Simulation summary

Q: What does r²SCAN+rVV10 give for amorphous 49.2Ga₂O₃-12.1In₂O₃-21ZnO-17.7SiO₂ (mol%) (remark: a learned potential made the glass; this method failed its lab check; its conductivities tend to be low)?
A: The κ_AF at 600 K is 0.853 W/m·K.

Q: What does r²SCAN+rVV10 give for amorphous Si74C13N13 at 2.398 g/cm³ (remark: a learned potential made the glass; this method failed its lab check; its conductivities tend to be low)?
A: The κ_AF at 100 K is 0.417 W/m·K, the κ_AF at 150 K is 0.583 W/m·K, the κ_AF at 200 K is 0.683 W/m·K, the κ_AF at 250 K is 0.745 W/m·K, the κ_AF at 400 K is 0.829 W/m·K and the κ_AF at 500 K is 0.852 W/m·K.

Task: estimate the r²SCAN+rVV10 result for amorphous Zn55Sn30In15 oxide (remark: a learned potential made the glass; this method failed its lab check; its conductivities tend to be low).
Answer: κ_AF at 600 K 0.871 W/m·K

Task: estimate the r²SCAN+rVV10 result for a-Sb₂₅Ge₁₉Se₅₆ (remark: a learned potential made the glass; this method failed its lab check; its conductivities tend to be low).
Answer: κ_AF at 100 K 0.145 W/m·K, κ_AF at 150 K 0.154 W/m·K, κ_AF at 200 K 0.157 W/m·K, κ_AF at 250 K 0.159 W/m·K, κ_AF at 400 K 0.161 W/m·K and κ_AF at 500 K 0.162 W/m·K

Q: What does r²SCAN+rVV10 give for amorphous Si19In14As7Se60 (remark: a learned potential made the glass; this method failed its lab check; its conductivities tend to be low)?
A: The κ_AF at 600 K is 0.152 W/m·K.

Q: What does r²SCAN+rVV10 give for a-Ge₂₉Ga₂₈Te₂₆Se₁₇ (remark: a learned potential made the glass; this method failed its lab check; its conductivities tend to be low)?
A: The κ_AF at 600 K is 0.207 W/m·K.

Q: What does r²SCAN+rVV10 give for a-Ge₄₈Te₃₄Se₁₈ (remark: a learned potential made the glass; this method failed its lab check; its conductivities tend to be low)?
A: The κ_AF at 100 K is 0.156 W/m·K, the κ_AF at 150 K is 0.164 W/m·K, the κ_AF at 200 K is 0.167 W/m·K, the κ_AF at 250 K is 0.169 W/m·K, the κ_AF at 400 K is 0.170 W/m·K and the κ_AF at 500 K is 0.171 W/m·K.

Task: estimate the r²SCAN+rVV10 result for amorphous 71.4TiO₂-20.5HfO₂-8.1Y₂O₃ (mol%) (remark: a learned potential made the glass; this method failed its lab check; its conductivities tend to be low).
Answer: κ_AF at 600 K 1.22 W/m·K

Q: What does r²SCAN+rVV10 give for a-Hf₀.₅₈Sr₀.₄₂O₀.₈₇₄N₀.₄₇₁ (remark: a learned potential made the glass; this method failed its lab check; its conductivities tend to be low)?
A: The κ_AF at 600 K is 0.746 W/m·K.

Q: What does r²SCAN+rVV10 give for amorphous 78SnO₂·22SiO₂ (remark: a learned potential made the glass; this method failed its lab check; its conductivities tend to be low)?
A: The κ_AF at 600 K is 0.769 W/m·K.

Task: estimate the r²SCAN+rVV10 result for amorphous Ta67Hf33 oxide (remark: a learned potential made the glass; this method failed its lab check; its conductivities tend to be low).
Answer: κ_AF at 600 K 0.824 W/m·K

Task: estimate the r²SCAN+rVV10 result for amorphous 37In₂O₃·41.1SnO₂·21.9ZnO (remark: a learned potential made the glass; this method failed its lab check; its conductivities tend to be low).
Answer: κ_AF at 100 K 0.446 W/m·K, κ_AF at 150 K 0.586 W/m·K, κ_AF at 200 K 0.684 W/m·K, κ_AF at 250 K 0.751 W/m·K, κ_AF at 400 K 0.854 W/m·K and κ_AF at 500 K 0.885 W/m·K

Task: estimate the r²SCAN+rVV10 result for a-Si₀.₉₅Sr₀.₀₅O₀.₈₁₈N₀.₇₅₅ (remark: a learned potential made the glass; this method failed its lab check; its conductivities tend to be low).
Answer: κ_AF at 600 K 1.32 W/m·K

Task: estimate the r²SCAN+rVV10 result for amorphous 78.6In₂O₃·21.4ZnO (remark: a learned potential made the glass; this method failed its lab check; its conductivities tend to be low).
Answer: κ_AF at 100 K 0.459 W/m·K, κ_AF at 150 K 0.601 W/m·K, κ_AF at 200 K 0.699 W/m·K, κ_AF at 250 K 0.765 W/m·K, κ_AF at 400 K 0.863 W/m·K and κ_AF at 500 K 0.891 W/m·K

Q: What does r²SCAN+rVV10 give for amorphous 83TiO₂-17Al₂O₃ (mol%) (remark: a learned potential made the glass; this method failed its lab check; its conductivities tend to be low)?
A: The κ_AF at 600 K is 1.51 W/m·K.

Task: estimate the r²SCAN+rVV10 result for amorphous Zn49Sn29Al12Ga10 oxide (remark: a learned potential made the glass; this method failed its lab check; its conductivities tend to be low).
Answer: κ_AF at 100 K 0.436 W/m·K, κ_AF at 150 K 0.574 W/m·K, κ_AF at 200 K 0.667 W/m·K, κ_AF at 250 K 0.732 W/m·K, κ_AF at 400 K 0.833 W/m·K and κ_AF at 500 K 0.863 W/m·K

Task: estimate the r²SCAN+rVV10 result for a-Si₀.₈₅Sr₀.₁₅O₀.₇₀₅N₀.₇₆₃ (remark: a learned potential made the glass; this method failed its lab check; its conductivities tend to be low).
Answer: κ_AF at 600 K 1.12 W/m·K

Task: estimate the r²SCAN+rVV10 result for amorphous 38.7Ga₂O₃·29.4In₂O₃·31.9SnO₂ (remark: a learned potential made the glass; this method failed its lab check; its conductivities tend to be low).
Answer: κ_AF at 600 K 0.894 W/m·K

Task: estimate the r²SCAN+rVV10 result for a-C₅₀H₅₀ (1.605 g/cc) (remark: a learned potential made the glass; this method failed its lab check; its conductivities tend to be low).
Answer: κ_AF at 100 K 0.340 W/m·K, κ_AF at 150 K 0.491 W/m·K, κ_AF at 200 K 0.608 W/m·K, κ_AF at 250 K 0.702 W/m·K, κ_AF at 400 K 0.894 W/m·K and κ_AF at 500 K 0.975 W/m·K

Task: estimate the r²SCAN+rVV10 result for amorphous 68.4ZrO₂-31.6Y₂O₃ (mol%) (remark: a learned potential made the glass; this method failed its lab check; its conductivities tend to be low).
Answer: κ_AF at 100 K 0.495 W/m·K, κ_AF at 150 K 0.693 W/m·K, κ_AF at 200 K 0.826 W/m·K, κ_AF at 250 K 0.916 W/m·K, κ_AF at 400 K 1.05 W/m·K and κ_AF at 500 K 1.09 W/m·K

Task: estimate the r²SCAN+rVV10 result for amorphous 32.5Al₂O₃-37.1SiO₂-30.5HfO₂ (mol%) (remark: a learned potential made the glass; this method failed its lab check; its conductivities tend to be low).
Answer: κ_AF at 100 K 0.376 W/m·K, κ_AF at 150 K 0.555 W/m·K, κ_AF at 200 K 0.691 W/m·K, κ_AF at 250 K 0.793 W/m·K, κ_AF at 400 K 0.969 W/m·K and κ_AF at 500 K 1.03 W/m·K

Q: What does r²SCAN+rVV10 give for amorphous Si74Te26 oxide (remark: a learned potential made the glass; this method failed its lab check; its conductivities tend to be low)?
A: The κ_AF at 100 K is 0.387 W/m·K, the κ_AF at 150 K is 0.520 W/m·K, the κ_AF at 200 K is 0.611 W/m·K, the κ_AF at 250 K is 0.676 W/m·K, the κ_AF at 400 K is 0.794 W/m·K and the κ_AF at 500 K is 0.836 W/m·K.

Task: estimate the r²SCAN+rVV10 result for amorphous Si23Ge11Te66 (remark: a learned potential made the glass; this method failed its lab check; its conductivities tend to be low).
Answer: κ_AF at 100 K 0.108 W/m·K, κ_AF at 150 K 0.113 W/m·K, κ_AF at 200 K 0.114 W/m·K, κ_AF at 250 K 0.115 W/m·K, κ_AF at 400 K 0.117 W/m·K and κ_AF at 500 K 0.117 W/m·K

Q: What does r²SCAN+rVV10 give for amorphous Al53Ba22Hf13Sr12 oxide (remark: a learned potential made the glass; this method failed its lab check; its conductivities tend to be low)?
A: The κ_AF at 100 K is 0.339 W/m·K, the κ_AF at 150 K is 0.459 W/m·K, the κ_AF at 200 K is 0.545 W/m·K, the κ_AF at 250 K is 0.607 W/m·K, the κ_AF at 400 K is 0.710 W/m·K and the κ_AF at 500 K is 0.743 W/m·K.

Q: What does r²SCAN+rVV10 give for a-Sb₁₈Se₅₁Te₃₁ (remark: a learned potential made the glass; this method failed its lab check; its conductivities tend to be low)?
A: The κ_AF at 600 K is 0.155 W/m·K.

Q: What does r²SCAN+rVV10 give for a-Si₁₃C₆₃N₆H₁₈ (2.643 g/cc) (remark: a learned potential made the glass; the glass is under strong stress; this method failed its lab check; its conductivities tend to be low)?
A: The κ_AF at 600 K is 1.84 W/m·K.

Q: What does r²SCAN+rVV10 give for amorphous 66In₂O₃·34Ga₂O₃ (remark: a learned potential made the glass; this method failed its lab check; its conductivities tend to be low)?
A: The κ_AF at 100 K is 0.450 W/m·K, the κ_AF at 150 K is 0.587 W/m·K, the κ_AF at 200 K is 0.681 W/m·K, the κ_AF at 250 K is 0.746 W/m·K, the κ_AF at 400 K is 0.845 W/m·K and the κ_AF at 500 K is 0.874 W/m·K.

Q: What does r²SCAN+rVV10 give for amorphous As28Sb10Te38Se24 (remark: a learned potential made the glass; this method failed its lab check; its conductivities tend to be low)?
A: The κ_AF at 600 K is 0.141 W/m·K.

Q: What does r²SCAN+rVV10 give for amorphous 57.1ZrO₂-28.6HfO₂-14.3Y₂O₃ (mol%) (remark: a learned potential made the glass; this method failed its lab check; its conductivities tend to be low)?
A: The κ_AF at 600 K is 1.08 W/m·K.

Q: What does r²SCAN+rVV10 give for a-Si₂₉Te₃₉S₃₂ (remark: a learned potential made the glass; this method failed its lab check; its conductivities tend to be low)?
A: The κ_AF at 600 K is 0.126 W/m·K.

Q: What does r²SCAN+rVV10 give for amorphous 71SnO₂-29SiO₂ (mol%) (remark: a learned potential made the glass; this method failed its lab check; its conductivities tend to be low)?
A: The κ_AF at 600 K is 0.726 W/m·K.

Task: estimate the r²SCAN+rVV10 result for amorphous C58H23Si13N6 at 2.253 g/cm³ (remark: a learned potential made the glass; this method failed its lab check; its conductivities tend to be low).
Answer: κ_AF at 600 K 1.49 W/m·K